Crystal  Space group  Method  Result
Ti2OsPtSb2  I-42d  r²SCAN shifted to the HSE06 gap  calculated absorption threshold measured from the band-gap energy 0.33 eV; energy at which direct absorption first reaches 10 per micrometre 2.22 eV; direct absorption coefficient at 589 nm 6.1 per μm; photovoltaic efficiency limit of a 0.5 μm film from direct optical transitions 19.6 %
LaYO2Te  I4mm  r²SCAN  ab-plane effective electron mass 2.4 m₀